Calculated properties

We ran optB88-vdW//rev-vdW-DF2 on the reaction Rh(C2H4)2(Cp)* + H* → Rh(C2H4)2* + CpH* on Si-terminated MnP-type RhSi(011) (axes b < a < c) (remark: this method puts whole depositions too far uphill) and found that its energy of reaction with all species adsorbed separately is -2.07 eV.

When CoCl2* + Si* → CoCl* + SiCl* on Co(0001) is calculated with optB88-vdW//rev-vdW-DF2 (remark: this method puts whole depositions too far uphill), the energy of reaction with all species adsorbed separately is 0.13 eV.

We ran RPBE//rev-vdW-DF2 on the reaction CHOH* → COH* + H* on Ni/Si-terminated NiSi(010) (axes b < a < c) (remark: not checked against measurements) and found that its energy of reaction with all species adsorbed separately is 0.26 eV.

We ran r²SCAN+rVV10//rev-vdW-DF2 on the reaction Ti(N(CH3)2)2(NH)* → Ti(N(CH3)2)2* + NH* on N/Ti-terminated TiN(100) (remark: this method puts whole depositions too far uphill) and found that its energy of reaction with all species adsorbed separately is 1.95 eV.

We ran rev-vdW-DF2 on BH3* + Cl* → BH2* + HCl* on Mo(321) (remark: not checked against measurements) and found that its energy of reaction with all species adsorbed separately is 2.14 eV.

We ran RPBE//rev-vdW-DF2 on BHF2* → BF2* + H* on W(110) (remark: not checked against measurements) and found that its energy of reaction with all species adsorbed separately is -0.10 eV.

When the surface reaction chain-C6(ads) → 2 CCC(ads) on the Al-terminated (110) surface of Al3Ti (chain-C6: a chain of bare carbon atoms) is calculated with RPBE//rev-vdW-DF2 (remark: not checked against measurements), the energy of reaction with all species adsorbed separately is -2.01 eV.

We ran rev-vdW-DF2 on the reaction AlH(Me-amd)* → Al(Me-amd)* + H* on Rh(111) (Me-amd: N,N'-dimethylacetamidinate) (remark: this method puts whole depositions too far uphill) and found that its energy of reaction with all species adsorbed separately is -0.01 eV.

We ran rev-vdW-DF2//r²SCAN+rVV10 on the reaction O-H* + Hf(NO3)4 → O-Hf(NO3)3* + HNO3 on amorphous MoO3 with 4.1 OH/nm² (model of the native oxide on Mo) (supercell area of 1.46 nm²) (remark: not checked against measurements; a structure isn't fully relaxed; one patch of a glass that a learned potential made) and found that its net reaction energy with reactants and products at infinite separation is -0.42 eV.

When the reaction NH2* + aniline → NHPh* + NH3 on amine-functionalized monoclinic HfO2(001) bearing 3.8 bridging NH2 and 3.8 bridging OH groups per square nanometer (supercell area of 1.06 nm²) is calculated with optB88-vdW//r²SCAN+rVV10 (remark: not checked against measurements; the slab has a lower form), the energy of the adsorbed products relative to the separated reactants is -0.23 eV, the net reaction energy with reactants and products at infinite separation is 0.06 eV and the energy required to desorb the gaseous product is 0.29 eV.

We ran rev-vdW-DF2 on MoO2(NH2)Br(ad) → MoO2(NH2)(ad) + Br(ad) on β-Mo2N(001) (Mo/N-terminated) (remark: this method puts whole depositions too far uphill) and found that its energy of reaction with all species adsorbed separately is 0.21 eV.

We ran rev-vdW-DF2 on CH2C(O)O* + O* → CHC(O)O* + OH* on Ru(10-11) (remark: not checked against measurements) and found that its energy of reaction with all species adsorbed separately is 0.67 eV.

We ran RPBE//r²SCAN+rVV10 on the etch step *AlF + *F → AlF2(g) (the Al is an adatom, and takes F from the terrace) on Al(111) at a terrace loading of 8.2 F/nm² (cell area 1.10 nm²) (remark: not checked against measurements; the initial surface has a lower form) and found that its reaction energy to the adsorbed product in its lowest form found is -0.72 eV.

We ran RPBE//rev-vdW-DF2 on the reaction cyclo[CH2CH2CH2CH2CH2]* → cyclo[CH2CH2CH2CH2CH]* + H* on Si-terminated hexagonal MoSi2(10-11) (remark: not checked against measurements) and found that its energy of reaction with all species adsorbed separately is 0.02 eV.

When the reaction BCl* → B* + Cl* on Ir(111) is calculated with optB88-vdW//rev-vdW-DF2 (remark: not checked against measurements), the energy of reaction with all species adsorbed separately is 0.71 eV.

We ran HSE06-D3(BJ)//r²SCAN+rVV10 on the reaction H2O(g) → OH* + H* (dissociative adsorption; OH goes to the Ga atom and H to the N atom) at two top atoms that surface each other across a trough (bare Ga and bare N) on clean GaN(10-10) (1.32 nm² cell) (remark: not checked against measurements) and found that its product energy referenced to the separated reactants is -2.09 eV.

We ran optB88-vdW//r²SCAN+rVV10 on the reaction O-H* + Ru(tmm)(CO)3 → O-Ru(CO)3(tmm·H)* (Ru(tmm)(CO)3 = tricarbonyl(trimethylenemethane)ruthenium) at a full inhibitor layer of 2,2,6,6-tetramethyl-3,5-heptanedione (enol) (bound by Hthd + OH* → C11H19O2* + H2O; 1.4 per nm²) on amorphous SiO2 with 4.1 OH per 100 Å² of surface (supercell area of 1.45 nm²) (remark: not checked against measurements; one patch of a glass that a learned potential made; the reference layer relaxed to a lower form; the slab has a lower form) and found that its energy of the adsorbed products relative to the separated reactants is 0.32 eV.

We ran optB88-vdW//rev-vdW-DF2 on the reaction CH3NC* + O* → CH2NC* + OH* on Cu(111) (remark: not checked against measurements) and found that its energy of reaction with all species adsorbed separately is 0.27 eV.

We ran HSE06-D3(BJ)//r²SCAN+rVV10 on the etch step (*Ge)SiF3 + H(g) → *Ge• + SiHF3(g) (H• breaking the last Si-Ge back bond, from the Si side; once the site has reacted with 2 F2) on Si0.5Ge0.5(100)-(2×1), with one F on each dimer atom (at a site where one Si atom starts bonded to F at 1.56, F at 1.59, F at 1.59, Ge at 2.36 Å, 1.22 nm² cell) (remark: not checked against measurements; its electronic state is in doubt; one random arrangement of the alloy) and found that its E(adsorbed products) − E(separated reactants) is -2.12 eV and its ΔE_des of the gaseous product is 0.53 eV.

We ran HSE06-D3(BJ)//r²SCAN+rVV10 on the reaction O-H* + Ru(tmm)(CO)3 → O-Ru(CO)3(tmm·H)* (Ru(tmm)(CO)3 = tricarbonyl(trimethylenemethane)ruthenium) at a full inhibitor layer of bis(dimethylamino)dimethylsilane (bound by SiMe2(NMe2)2 + H* → SiC4H12N* + C2H7N; 3.1 per nm²), less one molecule per cell, on amorphous Ta2O5 with 4.7 OH per nm² (1.27 nm² cell) (remark: not checked against measurements; one patch of a glass that a learned potential made; the slab has a lower form) and found that its energy of the adsorbed products relative to the separated reactants is -0.30 eV.

We ran r²SCAN+rVV10//rev-vdW-DF2 on the reaction tmeda* + O* → CH3N(CH3)CH2CHN(CH3)CH3* + OH* on Ni(111) (tmeda: tetramethylethylenediamine) (remark: not checked against measurements) and found that its energy of reaction with all species adsorbed separately is -0.20 eV.

We ran rev-vdW-DF2 on the reaction Ta(CH3)3Cl2* + AlCl3* → Ta(CH3)3Cl* + AlCl4* on the Al-terminated Al3Ta(110) surface (remark: this method puts whole depositions too far uphill; an adsorbed state has a lower form, perhaps behind a barrier) and found that its energy of reaction with all species adsorbed separately is -1.65 eV.

When dissociation of adsorbed HCHO into adsorbed CH2 and an adsorbed O atom on Si-terminated PtSi(011) (axes b < a < c) is calculated with r²SCAN+rVV10//rev-vdW-DF2 (remark: not checked against measurements; the surface itself rearranges), the energy of reaction with all species adsorbed separately is 0.14 eV.

We ran r²SCAN+rVV10 on the etch step (*Si)3SiF + F2(g) → (*Si)2SiF2 + *SiF (F2 breaking the Si-Si back bond) on Si(111) terminated with one H per outermost Si atom (cell area 1.15 nm²) (remark: not checked against measurements) and found that its energy of reaction, separated reactants to product is -6.90 eV.